First-principles data

NbTaO$_{5}$ on a GaN substrate by r²SCAN with hybrid band edges (remark: a learned potential made the glass) => VBO (hole barrier) 1.21 eV
W3Ru on amorphous Al2O3 by r²SCAN with HSE06 band edges (remark: a learned potential made the glass; doubtful) => hole Schottky barrier 4.055 eV